DFT results

1. hydroxylated m-ZrO2(-111) with 2.3 terminal OH, 2.3 bridging OH and 2.3 H2O per nm², surface Zr atom (bonded to 6 O, and to N of the adsorbate; 1.9 Å below the adsorbate-free surface's top heavy atom) beside the adsorbed product of the step O-H* + Hf(NEtMe)4 → O-Hf(NEtMe)3* + HNEtMe, 0.75 nm⁻² coverage: r²SCAN+rVV10 (remark: the product may have lower forms) shortest Zr–O bond length 2.07 Å, max. Zr-O bond distance 2.24 Å, substrate–adsorbate bond distance d(Zr–N) 2.45 Å
2. hydroxylated m-HfO2(-111) with terminal and bridging OH coverages of 2.3 and 2.3 nm⁻², Zr atom (in H2O2Zr; bonded to 2 O, and to 2 O of the surface) of the adsorbed product of the step O-H* + O-Zr(OH)3* → (O)2Zr(OH)2* + H2O (earlier: ZrCl4 binds at O-H and loses Cl as HCl, then H2O replaces the grafted group's Cl with OH, releasing HCl (three times)), 0.76 nm⁻² coverage: r²SCAN+rVV10 (remark: the product may have lower forms) shortest Zr–O bond length 1.95 Å, max. Zr-O bond distance 2.08 Å, d_min(Zr_ads–O_surf) 1.89 Å, maximum Zr–O bond distance to the substrate 1.95 Å, z − z(top heavy atom of the adsorbate-free surface) 0.8 Å